DFT results

compound  symmetry  case  functional  remark  hole effective mass m$_h$* harmonically averaged over directions [mₑ]
ordered CsCl$_{0.5}$Br$_{0.5}$  C2/m, monoclinic  (001) biaxial strain, ε = +0.8%  PBE  doubtful  2.586